Simulation summary

α-cristobalite SiO2(101) with a single-silanol density of 4.9 nm⁻², band of the O-H stretch of weakly hydrogen-bonded OH bonded to Si (one mode per cell) at the reacting site after the step O-SiMe3* + AlMe2(OiPr) → O-AlMe(OiPr)* + SiMe4 (earlier: SiMe3(NMe2) binds at O-H and loses NMe2 as HNMe2), lateral cell size 1.6 nm²
functional: rev-vdW-DF2
remark: such values missed their lab check in r2SCAN+rVV10; the product may have lower forms
harmonic frequency ω: 3480 cm-1